First-principles data

formula	symmetry	method	result	measured
La2FePtO6	C2/m, no. 12	DFT (r2SCAN)	mass density 8.23 g/cc; E_hull (compound itself excluded from the hull) 103 meV/atom; cohesive energy 5.94 eV/atom	-
AgAuBr4	I4/mcm, no. 140	r²SCAN+rVV10	mass density 6.41 g/cc; E_hull (compound itself excluded from the hull) 61 meV/atom; cohesive energy 2.38 eV/atom	-
Ti3Si	Pm-3n, no. 223	DFT (r2SCAN)	mass density 4.58 g/cc; cohesive energy 5.13 eV/atom; electronic DOS g(EF) 1.19 per eV per atom	-
La12Sn4C3	Im-3m	DFT (r2SCAN)	mass density 6.44 g/cc; electronic DOS g(EF) 0.659 per eV per atom	-
BiGeAsO6	P312	DFT (r2SCAN)	mass density 7.06 g/cc; E_hull (compound itself excluded from the hull) 14 meV/atom; cohesive energy 4.44 eV/atom	-
BaSbI	P2_1/m, no. 11	HSE06+D3	mass density 6.01 g/cc; E_hull (compound itself excluded from the hull) -44 meV/atom	-
TiNiCu	I4mm, no. 107	r²SCAN+rVV10	mass density 7.53 g/cc; E_hull (compound itself excluded from the hull) -23 meV/atom; cohesive energy 4.96 eV/atom; electronic DOS g(EF) 0.42 per eV per atom	-
Pd3Si	I4/mcm, no. 140	DFT-PBEsol	mass density 10.31 g/cc; electronic DOS g(EF) 0.17 per eV per atom	Pd3Si (Fe3C type, Pnma): density 10.12 g/cm³
NaBO2	P2_1, no. 4	r²SCAN+rVV10	mass density 2.71 g/cc; cohesive energy 5.71 eV/atom	NaBO2 (R-3c): density 2464 kg/m³ (298 K)
Na2LiGa3I12	P212121	r²SCAN+rVV10	mass density 4.29 g/cc; E_hull (compound itself excluded from the hull) 18 meV/atom; cohesive energy 2.54 eV/atom	-
Zr11Ga5	I422, no. 97	DFT-PBE	mass density 6.79 g/cc; E_hull (compound itself excluded from the hull) 82 meV/atom; cohesive energy 5.44 eV/atom; electronic DOS g(EF) 1.41 per eV per atom	-
LuPt2Au	I-4m2, no. 119	DFT (r2SCAN)	mass density 18.15 g/cc; cohesive energy 5.71 eV/atom; electronic DOS g(EF) 0.249 per eV per atom	-
SrPtIn2	Cmcm	DFT (r2SCAN)	mass density 8.66 g/cc; E_hull (compound itself excluded from the hull) -33 meV/atom; cohesive energy 3.87 eV/atom; electronic DOS g(EF) 0.41 per eV per atom	-
K2CdZnSb2	Pmma	r²SCAN+rVV10	mass density 4.31 g/cc; E_hull (compound itself excluded from the hull) 22 meV/atom; cohesive energy 2.23 eV/atom	-
HgTi2Si2N5	P3m1, no. 156	r²SCAN+rVV10	mass density 6.05 g/cc; cohesive energy 5.79 eV/atom; electronic DOS g(EF) 0.163 per eV per atom	-
Y3Ge5	P-62c, no. 190	DFT (r2SCAN)	mass density 6.08 g/cc; E_hull (compound itself excluded from the hull) -15 meV/atom; cohesive energy 4.74 eV/atom; electronic DOS g(EF) 0.22 per eV per atom	-
Rh2MnIn	Fm-3m	DFT (r2SCAN)	mass density 10.21 g/cc; E_hull (compound itself excluded from the hull) -18 meV/atom; cohesive energy 4.66 eV/atom; electronic DOS g(EF) 0.33 per eV per atom	-
K4BaSi3O9	Ama2	DFT (r2SCAN)	mass density 3.20 g/cc; E_hull (compound itself excluded from the hull) -5 meV/atom; cohesive energy 5.40 eV/atom	-
Li2Si6O13	Aem2, no. 39	r²SCAN+rVV10	mass density 2.47 g/cc; E_hull (compound itself excluded from the hull) 22 meV/atom; cohesive energy 6.24 eV/atom	-
ZrTcAs	P-62m, no. 189	DFT (r2SCAN)	mass density 8.78 g/cc; E_hull (compound itself excluded from the hull) 11 meV/atom; cohesive energy 5.83 eV/atom; electronic DOS g(EF) 0.62 per eV per atom	-
Rb2TlBiO3	P2_13, no. 198	r²SCAN+rVV10	mass density 6.45 g/cc; E_hull (compound itself excluded from the hull) -22 meV/atom; cohesive energy 3.52 eV/atom	-
Sc2B2S	R-3m, no. 166	DFT (r2SCAN)	mass density 3.70 g/cc; E_hull (compound itself excluded from the hull) 70 meV/atom; electronic DOS g(EF) 0.28 per eV per atom	-
LiNiAlSi	F-43m, no. 216	DFT-PBEsol	mass density 4.29 g/cc; electronic DOS g(EF) 0.21 per eV per atom	-
HgPt4S5	P2/c, no. 13	r²SCAN+rVV10	mass density 9.91 g/cc; E_hull (compound itself excluded from the hull) 19 meV/atom; cohesive energy 4.52 eV/atom	-